According to a learned potential, HgBeTe2 (I-42d) (pair: Be Hg) has a ML-potential energy change for the most favourable interchange of two atoms (ML-relaxed cells, not DFT-relaxed) of 0.46 eV and an E(lowest other ordering) − E(crystal) from an ML potential (ML-relaxed cells without DFT relaxation, smallest cells only unless clearly negative in another) of 22 meV/atom.